We ran r2SCAN+rVV10 on La₄Pd₃Bi₈ (#115) and found that its heat of formation is -0.82 eV atom⁻¹.

We ran r2SCANh on Mg₁₅MnS₁₆ (#229) (remark: the magnetic order is undecided) and found that its max. atomic moment is 4.45 Bohr magnetons, its magnetization is 0.10 T and its energy gain of the FM state over the most stable alternative spin configuration is -1 meV per magnetic atom.

We ran HSE06 hybrid DFT on PtGeTe (P213) and found that its hole Fermi surface complexity factor (HSE06) is 9.1, its HSE06 hole effective mass along the lightest direction is 0.22 mₑ, its mh* in the heaviest direction (HSE06) is 0.22 mₑ, its minimum same-k energy spacing between the topmost valence band and the next near the valence band maximum in HSE06 is 0.52 eV, its assured valence-band Fermi surface complexity factor Nv*K* from HSE06 is 9.1 and its assured HSE06 hole DOS effective mass is 0.96 mₑ.

When Cs₂Mg₃SnP₄ (#72) (temperature: 1200) is calculated with PET-MAD, by classical dynamics at 300 K, the linear thermal expansion coefficient at 300 K from molecular dynamics with a universal interatomic potential is 22.9 ppm/K.

We ran r2SCAN meta-GGA on Y₂Pt₇Ga₁₂ (#174) and found that its heat of formation is -0.78 eV atom⁻¹.

We ran r2SCAN meta-GGA on Al₃Hf₁₆N₁₂Br (#194) (treated as non-magnetic) and found that its ρ_calc is 12.11 g/cm3, its cohesive energy is 6.82 eV atom⁻¹ and its N(EF) is 0.243 per eV per atom.

When Co₄Pd₃ (#139) is calculated with r2SCAN meta-GGA, the ρ_calc is 10.38 g/cm3, the E_hull (compound itself excluded from the hull) is 46 meV atom⁻¹, the cohesive energy is 4.43 eV atom⁻¹ and the N(EF) is 0.77 per eV per atom.

When the (11-23) surface of Mg2Ni3Si (R-3m) (no spin) is calculated with r2SCAN+rVV10, the specific surface energy is 2.08 J/m^2.